compound & space group & case & theory & remark & surface energy [J/m²] \\
\hline
alpha-V2O5 & Pmmn & (100) surface, 3.5 Å film & PET-OMAD-S (machine-learned potential) & - & 0.45 \\
GaCuPd & I4mm, tetragonal & (100)-oriented surface, 7.7 Å thick film & r2SCAN & - & 1.46 \\
SnCa2O4 & Pbam, orthorhombic & (100)-oriented surface, 14.3 Å thick film & r2SCAN & - & 1.76 \\
SrAgCu2Sb2 & P-3m1 & (10-10) surface, 15.2 Å film & r2SCAN+SOC & doubtful: it includes the strain energy of another functional's geometry & 0.73 \\
Zn2SeTe & Cm, monoclinic & (010)-oriented surface, 8.3 Å thick film & SG4 & doubtful: it includes the strain energy of another functional's geometry & 0.30 \\
Mo4Ta3 & R-3m, rhombohedral & (0001)-oriented surface, 13.0 Å thick film & r2SCAN+SOC & doubtful: it includes the strain energy of another functional's geometry & 3.66 \\
Sn2BaO3 & C2/c, monoclinic & (110)-oriented surface, 5.0 Å thick film & HSE06 & - & 0.19 \\
Sn5PbTe6 & C2/m, monoclinic & (010)-oriented surface, 6.7 Å thick film & HSEsol & doubtful: it includes the strain energy of another functional's geometry & 0.53 \\